Simulation summary

With LDA, we obtain for a neutral Te vacancy (VTe) in rhombohedral Mg2STe (space group No. 160) (64-atom simulation cell, with respect to the elemental phases) (remark: doubtful: it includes the strain energy of another functional's geometry) an energy of formation of 2.80 eV.

Calculations on Mg2MnNi3 (space group P63/mmc) with HSE yield a theoretical E_g of 0.00 eV.